1. amorphous InGaZnO$_{4}$ quenched at 270 K/ps, O atom (neighbours Zn at 1.86 Å (which has 4 O), In at 2.08 Å (6 O), In at 2.08 Å (6 O)), defect-free quenched configuration #2, spectral broadening 1 eV, measured ZnO peak used as the energy calibration standard: r²SCAN with a full core hole (remark: not checked against measurements; a learned potential made the glass) maximum cross-section σ$_{max}$ of the 1st of 2 O K-edge absorption peaks 0.98 Mb, O K-edge absorption cross section at the 2nd of 2 peaks 0.76 Mb
2. wurtzite ZnO (space group P6$_{3}$mc), F dopant on an O site complexed with a N dopant on an O site, ground-state configuration in each charge state: HSE06 (remark: not checked against measurements) ΔE$_{form}$ at ε$_{vol}$ = -1.5% (hydrostatic), q = +1, E$_{F}$ at VBM 94 meV, ΔE$_{form}$ at ε$_{vol}$ = +1.5% (hydrostatic), q = +1, E$_{F}$ at VBM -94 meV, strain-induced shift in formation energy under -2% in-plane biaxial strain on (001), q = +1, E$_{F}$ = E$_{VBM}$ 103 meV, strain-induced shift in formation energy under +2% in-plane biaxial strain on (001), q = +1, E$_{F}$ = E$_{VBM}$ -138 meV, strain-induced shift in formation energy for the lowest-energy defect orientation, uniaxial stress along [100], -1% strain, q = +1, E$_{F}$ = E$_{VBM}$ 3 meV, strain-induced shift in formation energy for the lowest-energy defect orientation, uniaxial stress along [100], +1% strain, q = +1, E$_{F}$ = E$_{VBM}$ -19 meV
3. β-Si$_{3}$N$_{4}$, Sn$_{\mathrm{i}}$ diffusion, path: the lowest for long-range travel along one line, charge +2: PBEsol (remark: not checked against measurements) activation energy for migration 0.09 eV, ΔV$_{m}$ (> 0 if the migration barrier rises under compression) 0.2 Å³, strain derivative of the migration barrier for biaxial strain in the (001) plane (tensile positive) -12 meV/%, strain sensitivity of the diffusion (migration) barrier, ∂E$_{m}$/∂ε, uniaxial stress along [100], tension positive -3 meV/%
4. wurtzite AlN (space group P63mc), Hf migration by the interstitial mechanism, path: the lowest for long-range travel within one plane, charge +2: r2SCAN (remark: a rival form or path lies close; not checked against measurements) lowest eigenvalue of the saddle-point elastic dipole tensor relative to the orientation-averaged ground state (positive for lattice expansion) -8.6 eV, middle eigenvalue of ΔP = P$_{saddle}$ − ⟨P$_{ground}$ state⟩, with ⟨ ⟩ the average over orientations (positive for lattice expansion) 0.4 eV, ΔP$_{max}$, largest principal elastic dipole of the transition state after subtracting the orientation-averaged ground-state dipole (positive for dilatation of the crystal) 8.6 eV
5. TaSi$_{2}$(10$\bar{1}$2) slab with one Hf atom substituted at the Ta site 0.8 Å below its Si-terminated surface: rev-vdW-DF2 z(Hf) − z(top atoms of clean surface) -0.60 Å, Hf displacement from the ideal lattice site 0.18 Å, Hf–Si NN distance 2.64 Å, net Bader charge of Hf 1.25 e, maximum displacement of the host atoms 0.13 Å
6. RuTi (space group Pm-3m), Co on Ti's site, rich limits set by the pure elements or spontaneous vacancies, ignoring other compounds: RPBE on r²SCAN geometries (remark: not checked against measurements) dissolution energy of Co from bulk Co (Ru-rich) 0.56 eV, dissolution energy of Co from bulk Co (Ti-rich) 2.04 eV
7. amorphous Al$_{2}$O$_{3}$ with 7.2 OH/nm², bis(ethylcyclopentadienyl)ruthenium adsorbed on a full inhibitor layer of acetic acid (bound by AcOH + OH* → C2H3O2* + H2O; 5.4 per nm²), less one molecule per cell,, 1.11 nm² supercell: transition-state theory on optB88-vdW//r²SCAN+rVV10 (remark: not checked against measurements; one patch of a glass that a learned potential made; the reference layer relaxed to a lower form; the slab has a lower form; with estimated vibrations) Arrhenius activation energy E$_{a}$,des for desorption of the intact molecule, T = 250 °C 1.05 eV, log10 of the rate coefficient for molecular desorption in s⁻¹ at 150 °C 5.7, log10 of the rate coefficient for molecular desorption in s⁻¹ at 250 °C 8.1, log10 of the rate coefficient for molecular desorption in s⁻¹ at 350 °C 9.7
8. the gas-phase dissociation Hf(OMe)4(OH2)⁺ → Hf(OMe)4⁺ + H2O: ωB97M-V//ωB97X-D3(BJ) (remark: not checked against measurements) dissociation energy D_0 1.15 eV
9. the gas-phase dissociation CHFBrI → CHBrI + F: ωB97M-V//ωB97X-D3(BJ) (remark: not checked against measurements) bond dissociation energy D_0 4.56 eV
10. monoclinic (P21/c) HfO2 with Si on 12.5% of the cation sites, with the dopants filling adjacent cation planes in turn, normal to the polar phase's a axis, stress-free, Hf28Si4O64 cell: PBEsol (remark: not checked against measurements) total energy difference with respect to the polar Pca2_1 polymorph -29.0 meV per formula unit
11. gas-phase ion-pair formation e⁻ + CuCp(py) → Cu(py)⁺ + Cp⁻ + e⁻, py: pyridine: PBE0-D3(BJ)//ωB97X-D3(BJ) (remark: not checked against measurements) thermodynamic energy threshold E$_{thr}$ at 0 K 6.93 eV
12. ABC-type thermal ALD of CoSi on CoSi(100) with mixed Co/Si termination (A = Co(tmeda)Cl$_{2}$, B = Si$_{2}$Cl$_{6}$, C = H$_{2}$), doses: 10 Pa for 2 s then 100 Pa for 10 s then 100 Pa for 10 s, with 5 s purges, tmeda: tetramethylethylenediamine: a mean-field microkinetic model on optB88-vdW//rev-vdW-DF2 (worse than guessing on published processes) (remark: this model missed its lab check; growth from the precursor alone may be false; the precursor already loosens a ligand as it lands; the model has no sink for the precursor's carbon, so any that stays limits growth; some by-products' volatility is assumed) low-temperature edge of the ALD window for temperatures scanned from 50 to 400 °C 150 °C